Fe4Al in I4/m by DFT-PBEsol → lattice parameter along the a axis 5.478 angstrom, c lattice constant 3.821 angstrom, mass density 7.253 g/cc, average nearest-neighbour interatomic distance 2.427 angstrom
Ag₄Ge₂S₄TeSe in Cm by CAM-B3LYP → calculated direct gap Eg,dir 4.100 eV
ScIn₂YN₄ in Pmm2 by SOGGA → average volume per atom 15.6 Å^3/atom
MgHg₄S₅ in P6₃mc by DFT-HSE06 → average volume per atom 25.4 Å^3/atom
Mg₃HgZnS₅ in R3m, +0.5% biaxial strain in the (11-20) plane by SevenNet-l3i5 (machine-learned potential) → average volume per atom 23.4 Å^3/atom
Sc4Ir2Zn in R-3m by BEEF-vdW → density of electronic states g(E) within roughly 0.2 eV on either side of the Fermi level 0.746 states/eV per atom
Mg₃CdHgSeTe₄ in Cm by MACE-MPA-0 (machine-learned potential) → Hill shear modulus 13.16 GPa, Young's modulus E in the Hill approximation 35.01 GPa, Poisson's ratio (Hill) 0.330, longitudinal sound speed in the polycrystalline material 3.312 km/s, polycrystalline transverse sound velocity 1.667 km/s, θD^el 171.4 K
Ga₃AlSe₂S₂ in P3m1 by SevenNet-l3i5+D3(BJ) (machine-learned potential) → ΔEf -0.68 eV atom⁻¹